Simulation summary

compound & symmetry & system & functional & computed minimum direct energy gap [eV] & lab value \\
\hline
Pb$_4$SSe$_2$Te & P4/mmm & biaxial ε$_∥$ = -1%, (001) plane & r2SCAN & 0.298 & - \\
Br$_2$ICl & C2/m & biaxial ε$_∥$ = -3%, (001) plane & TPSSh & 2.075 & - \\
AlBN2 & Cm & - & MN15 & 6.400 & - \\
sellaite (MgF$_2$) & - & - & DD-RSH-CAM & 14.30 & band gap 12.2 eV \\